Computed values

According to PBEsol, KO₅V₂ in Pmmn, No. 59 has a theoretical lowest direct bandgap of 0.73 eV.
At the HSE06 level, O₈Sr₅Y₂ in Cmcm, No. 63 shows a theoretical energy band gap of 4.7 eV.
At the the study of doping limits (r²SCAN, against HSE06's band edges) level, GaInO₃ in R3m, No. 160 shows an n-type doping limit below the conduction band minimum of -1.74 eV and an EF − EV at the p-type doping limit of 1.14 eV.
At the PBEsol level, Sc2Zr3Pb2B8 in P-6m2 shows a ρ_calc of 7.35 g/cm3, a formation energy ΔEcp relative to the most competing phases of 47 meV atom⁻¹ and a N(EF) of 0.24 per eV per atom.
According to r²SCAN, Al₂Ga₄Mg₃Te₁₂ in C2, No. 5 has a shear modulus of 17 GPa and an elastic modulus (E) of 42 GPa.
At the HSE06 level, AlCuMg₃₀O₃₂ in P4/mmm, No. 123 shows a cell volume per atom of 9 A^3/atom.
At the r²SCAN+rVV10 level, TlCl3 in R-3c shows a ρ_calc of 5.02 g/cm3, a formation energy ΔEcp relative to the most competing phases of 42 meV atom⁻¹ and a cohesive energy of the solid of 2.47 eV atom⁻¹. In experiments on TlCl3 (C2/m), the density is 4.7 g/cm³ (298 K) and the cohesive energy is 209 kcal/mol (298 K).
According to r²SCAN+rVV10, K3TaTe4 in I-43m has a theoretical energy band gap of 1.4 eV.
According to r²SCAN, the (021) surface of Zr3Ni in Pnma (no spin) has a specific surface energy of 1.9 J/m^2.
At the r²SCAN level, B₅CsF₂₀Mg₂ in P1̄, No. 2 shows a bulk modulus B of 6 GPa.
At the r²SCAN+rVV10 level, CsTi9AlSn2Sb4 in P-6m2 shows an enthalpy of formation of -0.4 eV atom⁻¹.
At the r²SCAN+rVV10 level, a (112̄0)-oriented surface of Pr₃RhTe₄ in R3m, No. 160 shows a specific surface energy of 0.7 J/m^2.
At the r²SCAN level, MgO₄Sc₂ in Fd3̄m, No. 227 shows a cell volume per atom of 12 A^3/atom.
At the r²SCAN level, CoLaSi₃ in I4mm, No. 107 shows an enthalpy of formation of -0.6 eV atom⁻¹.
According to PBEsol, IrO₆Pd₂ in P4₂/mnm, No. 136 (remark: the magnetic order is undecided) has a net spin moment of 0.0 μB/atom.
According to r²SCAN, O₅SSn in C2/c, No. 15 has a theoretical lowest direct bandgap of 3.19 eV and a theoretical band-gap energy (incl. SOC) of 3.18 eV.